a-HfO₂ slab with 6.7 surface OH per nm², reaction O-[C6H11]* + HfCp(NMe2)3 → O-Hf(C5H5)(NMe2)2* + [C6H11]NMe2 (HfCp(NMe2)3 = (cyclopentadienyl)tris(dimethylamido)hafnium) at a full inhibitor layer of 3-hexyne (bound by hexyne + H* → C6H11*; 2.5 per nm²), less one molecule per cell,, supercell area of 1.19 nm² / optB88-vdW//r²SCAN+rVV10 (remark: not checked against measurements; an unconfirmed saddle; one patch of a glass that a learned potential made) / saddle-point energy relative to the isolated reactants 0.20 eV / surface reaction barrier starting from the adsorbed state 1.60 eV